trigonal molybdenum ruthenium iridium oxide MoRuIrO6 (space group P3m1)
functional: HSE06
DOS within ~0.2 eV of E_F: 0.161 states/eV per atom
spin polarisation of the electronic states near the Fermi level: 20.15 %
second-order elastic constant C11: 400.1 GPa
second-order elastic constant C12: 366.1 GPa
second-order elastic constant C13: 202.1 GPa
second-order elastic constant C33: 558.6 GPa

orthorhombic Ti-Cr compound Ti2Cr (space group Cmcm), biaxially strained by -0.5% in the (001) plane
functional: SOGGA
DOS within ~0.2 eV of E_F: 1.418 states/eV per atom
strain energy: 0.261 meV per atom
half-trace of the in-plane stress tensor (compression negative): -0.927 GPa

tetragonal tantalum niobium copper silicide TaNbCu2Si4 (space group P4mm)
functional: LDA
DOS within ~0.2 eV of E_F: 0.186 states/eV per atom

orthorhombic nickel silicide NiSi (space group Pmmn)
functional: SCAN
DOS within ~0.2 eV of E_F: 0.255 states/eV per atom
average v_F: 6.107 10⁵ m/s

tetragonal Pt-Pd-Cu compound PtPd2Cu (space group P4/mmm)
functional: r2SCAN
DOS within ~0.2 eV of E_F: 0.893 states/eV per atom
average v_F: 4.063 10⁵ m/s
polarization-averaged intraband plasma energy: 6.780 eV
bare in-plane plasma frequency ω_p,ab: 6.591 eV
Drude plasma frequency for light polarized along c: 7.142 eV
direction-averaged ρλ: 6.214 10⁻¹⁶ Ω m²

trigonal HfNb2Si2C5 (space group P3m1)
functional: HSE06
DOS within ~0.2 eV of E_F: 0.290 states/eV per atom

Y3Fe2Hg (space group P4/mmm)
functional: PBEsol
remark: not the ground state
DOS within ~0.2 eV of E_F: 1.372 states/eV per atom
spin polarisation of the electronic states near the Fermi level: -57.74 %
G_VRH: 26.87 GPa
VRH-averaged elastic modulus E: 71.36 GPa
second-order elastic constant C11: 105.2 GPa
second-order elastic constant C12: 40.78 GPa

cubic Ti-Ir compound TiIr (space group Pm-3m)
functional: MS-B86bl
DOS within ~0.2 eV of E_F: 1.638 states/eV per atom

Mg6SiSn (space group Amm2)
functional: HSE06
remark: doubtful: the k-mesh, or the interpolation on it, may be too coarse
DOS within ~0.2 eV of E_F: 0.268 states/eV per atom

antiperovskite Mn4N (space group Pm-3m), at 3 GPa
functional: PBEsol+SOC
DOS within ~0.2 eV of E_F: 1.182 states/eV per atom
largest single-site spin moment (m_max): 3.593 μ_B
largest orbital moment magnitude on any atom: 0.003 μ_B
experimental value: Mn4N (ε, Pm-3m) at ambient pressure: ordered moment 3.53 μB (for Mn, 300 K, corner site Mn I (0,0,0), neutron diffraction)

hexagonal W-Ru compound WRu3 (space group P63/mmc)
functional: PBEsol
DOS within ~0.2 eV of E_F: 0.981 states/eV per atom

orthorhombic tantalum silicide TaSi (space group Pnma), +1% strain applied along the [001] axis
functional: HSE06
DOS within ~0.2 eV of E_F: 0.400 states/eV per atom
strain energy: 1.628 meV per atom
tension-positive uniaxial stress: 3.410 GPa

trigonal Sc-Pt-Zn compound Sc3PtZn2 (space group P-3m1)
functional: SOGGA11
DOS within ~0.2 eV of E_F: 0.673 states/eV per atom

cubic Zr-Ti-Mo-Pd compound ZrTiMoPd (space group F-43m), at the lattice parameters of ZrTiMoCu
functional: PBEsol
DOS within ~0.2 eV of E_F: 0.491 states/eV per atom
average v_F: 3.859 10⁵ m/s
polarization-averaged intraband plasma energy: 3.828 eV
direction-averaged ρλ: 15.16 10⁻¹⁶ Ω m²

tetragonal V-Ru-Ga compound V5RuGa2 (space group P-4m2)
functional: optB86b-vdW
DOS within ~0.2 eV of E_F: 1.103 states/eV per atom

full-Heusler MnCo2Al
functional: r²SCAN+SOC
remark: doubtful: the average over energy may be far from the value at the Fermi level itself, and can even change the other way
DOS within ~0.2 eV of E_F: 0.568 states/eV per atom

Cu2CdSnS2Te2 (space group Fmm2), at 0.5 GPa
functional: v2-sregTM
DOS within ~0.2 eV of E_F: 0.044 states/eV per atom

tetragonal Al4AsSe3 (space group I4/mmm)
functional: HISS
DOS within ~0.2 eV of E_F: 0.280 states/eV per atom

A15 Nb3Sb
functional: OFR2
DOS within ~0.2 eV of E_F: 0.555 states/eV per atom

tetragonal lanthanum osmium silicide LaOsSi3 (space group I4mm), at the lattice parameters of LaFeSi3
functional: mBEEF
DOS within ~0.2 eV of E_F: 0.344 states/eV per atom

tetragonal Ru-Pt-Li compound RuPt2Li (space group P4/mmm), at the lattice parameters of RuPt2Au
functional: PBEsol
DOS within ~0.2 eV of E_F: 0.882 states/eV per atom
average v_F: 4.067 10⁵ m/s
polarization-averaged intraband plasma energy: 5.974 eV
bare in-plane plasma frequency ω_p,ab: 6.949 eV
Drude plasma frequency for light polarized along c: 3.236 eV
direction-averaged ρλ: 7.375 10⁻¹⁶ Ω m²

trigonal Ti-Ta-W compound Ti2TaW3 (space group P3m1)
functional: PBEsol
DOS within ~0.2 eV of E_F: 1.065 states/eV per atom
G_VRH: 79.15 GPa
VRH-averaged elastic modulus E: 212.4 GPa
second-order elastic constant C11: 326.5 GPa
second-order elastic constant C12: 185.5 GPa
second-order elastic constant C13: 166.6 GPa

rhombohedral Y2AsTe (space group R-3m), at the lattice parameters of Y2PTe
functional: r2SCAN
DOS within ~0.2 eV of E_F: 0.351 states/eV per atom
average v_F: 6.546 10⁵ m/s
polarization-averaged intraband plasma energy: 4.163 eV
bare in-plane plasma frequency ω_p,ab: 4.588 eV
Drude plasma frequency for light polarized along c: 3.143 eV
direction-averaged ρλ: 19.80 10⁻¹⁶ Ω m²

tetragonal platinum gallium silicide PtGaSi (space group P4/nmm)
functional: MS2
DOS within ~0.2 eV of E_F: 0.327 states/eV per atom

orthorhombic Ga4AlN4As (space group Imm2)
functional: PBEsol+SOC
DOS within ~0.2 eV of E_F: 0.098 states/eV per atom

trigonal Rh-Pd-Ga compound Rh3PdGa2 (space group P-3m1)
functional: optB88-vdW+SOC
DOS within ~0.2 eV of E_F: 0.669 states/eV per atom

orthorhombic Ti-Mo compound Ti5Mo (space group Cmmm), at the lattice parameters of V5Mo
functional: r2SCAN
DOS within ~0.2 eV of E_F: 1.303 states/eV per atom

tetragonal Mg-Pt-Pd compound MgPtPd2 (space group P4/mmm), biaxially strained by -1% in the (001) plane
functional: optPBE-vdW
DOS within ~0.2 eV of E_F: 1.022 states/eV per atom
average v_F: 3.634 10⁵ m/s
strain energy: 1.070 meV per atom
half-trace of the in-plane stress tensor (compression negative): -1.214 GPa

tetragonal iron arsenide FeAs2 (space group I4/mcm)
functional: r2SCAN
DOS within ~0.2 eV of E_F: 0.622 states/eV per atom

cubic barium antimonide Ba2Sb (space group Fm-3m), at the lattice parameters of Ba2As
functional: r²SCAN+D3(BJ)
DOS within ~0.2 eV of E_F: 0.641 states/eV per atom
average v_F: 3.821 10⁵ m/s
polarization-averaged intraband plasma energy: 2.623 eV
direction-averaged ρλ: 31.03 10⁻¹⁶ Ω m²

ZnHfPtPd (space group F-43m), on the lattice of MgHfPtPd
functional: r²SCAN+D3(BJ)-ATM
DOS within ~0.2 eV of E_F: 0.484 states/eV per atom
average v_F: 6.234 10⁵ m/s

cubic barium tantalum oxide BaTaO3 (space group Pm-3m), at the lattice parameters of BaScO3
functional: LDA (VWN)
DOS within ~0.2 eV of E_F: 0.256 states/eV per atom